BaSrAg intermetallic (space group No. 107)
functional: DFT-r2SCAN
electron-phonon resistivity at 300 K: 39.9 μΩ cm

ScPt2Al (space group P63/mmc)
functional: r²SCAN+D3(BJ)-ATM
density of states within about 0.2 eV of the Fermi energy: 0.588 states/eV per atom

AlScIn2N4 (aluminum scandium indium nitride) (space group No. 8)
functional: HSE03
calculated direct band gap: 2.792 eV

InYScAl intermetallic (space group No. 216)
functional: DFT-HSE06
calculated bandgap energy: 0.00 eV